According to DFT (PBEsol), Sn substituting for In in InAlO3 in R32 (1 in 8) has an energy of substitution of 1.3 eV. At the DFT (PBE) level, the (110) face of chalcopyrite ZGP (7.8 Å film) shows a conduction band minimum below the vacuum level of 4.6 eV. Experiment gives ZnGeP2 (I-42d) an electron affinity of 3.5 eV. According to r2SCAN meta-GGA, a neutral Bi monovacancy (site 2 of 2) in ScBi2FeO6 in R3 (30-atom cell) has a cell spin magnetic moment of 12 μ_B and a maximum local spin moment of 4.054 μ_B. At the DFT (PBE) level, the (001) face of scheelite-type hafnium germanate (5.3 Å film) shows a surface energy σ of 0.9 J m-2. At the DFT (PBE) level, the (001) face of Al4GeO8 in C2/m (15.2 Å film) shows a conduction band minimum below the vacuum level of 4.7 eV. At the r2SCAN meta-GGA level, the (100) face of tetragonal strontium hafnium oxide in I4/mcm (11.4 Å film) shows an ionization potential (IP) of 6.3 eV. According to rSCAN, a neutral N monovacancy (site 3 of 4) in InAl3N4 in Pm (32-atom cell) has a computed widest DOS gap near the Fermi level EF of 2.677 eV and a computed energy gap between occupied and unoccupied states of 0.000 eV. At the DFT (PBE) level, PdPt2Au2Ag in Amm2 shows a N(E) within ~0.4 eV of EF of 0.564 states/eV per atom. According to PBE+rVV10L, LuReNiAl in F-43m has a N(E) within ~0.2 eV of EF of 0.796 states/eV per atom and an average vF of 4.007 10⁵ m/s. According to DFT (PBEsol), V substituting for Sn in SnGeO4 in P-421m (25% V) has a lattice parameter along the a axis of 4.560 Å, a c lattice constant of 6.058 Å, an average distance from the dopant site to its 6 nearest neighbors of 1.946 Å and a relative variation of the volume per atom of -2.431 %. According to PBE+D3(BJ), FeOCl-type hafnium chloronitride has a volume of 19 A^3/atom. At the PW91 level, YSc2InN4 in I-4m2 (remark: doubtful: it includes the strain energy of another functional's geometry) shows a ΔHf of -1.5 eV atom⁻¹. According to r2SCAN meta-GGA, the (0001) surface of InCu3O2 in R-3m (6.5 Å film) has an ionization potential (IP) of 4.8 eV. According to DFT (PBEsol), Si5GeC2 in P-42m has a density of 3.341 g cm⁻³, a mean distance to the closest neighbouring atom of 2.055 Å, a lattice parameter along the a axis of 4.829 Å, a c lattice constant of 5.053 Å, a mean nearest-neighbour (NN) distance of germanium for a coordination number of 4 of 2.311 Å and a mean nearest-neighbour (NN) distance of carbon for a coordination number of 4 of 1.976 Å. According to DFT (PBE), the (11-20) face of MoGeC2 in P3m1 (4.8 Å film) has a WF of 4.7 eV. At the DFT (PBEsol) level, the (11-20) face of Cd3HgSeTe3 in R3m (6.8 Å film) shows a computed band gap Eg of 1.2 eV. At the DFT (PBE) level, a film, in (001) orientation, of tantalum monocarbide (TaC) (about 11 Å thick) shows a N(E) within ~0.2 eV of EF of 0.357 states/eV per atom. At the DFT-LDA level, the (100) face of gamma-CuTi-type ZrAg (3.4 Å film) (remark: doubtful: it includes the strain energy of another functional's geometry) shows a surface energy σ of 1.9 J m-2. According to PET-MAD-S 1.6 (machine-learned potential), a neutral F monovacancy in Cu2NF in P-4m2 (32-atom cell, from the pure elements) has a formation enthalpy of 3.8 eV. At the PET-OMat-S (machine-learned potential) level, the (10-10) face of tungsten mononitride (WN) in P63/mmc (4.9 Å film) shows a surface energy σ of 0.8 J m-2. According to DFT-LDA, Ga incorporated on the Mg sublattice in magnesium metasilicate (MgSiO3) in C2/m (1 in 6) (remark: doubtful: it includes the strain energy of another functional's geometry) has an energy of substitution of 4.4 eV. At the SevenNet-0 (machine-learned potential) level, the (11-20) face of AlBAsSb in R3m (7.8 Å film) shows a surface energy σ of 0.2 J m-2. At the DFT (PBE) level, Mg4Si3GeN8 in P1 shows a volume of 11 A^3/atom. At the DFT-LDA level, MoAlB MAB phase in Cmcm shows a N(E) within ~0.2 eV of EF of 0.237 states/eV per atom.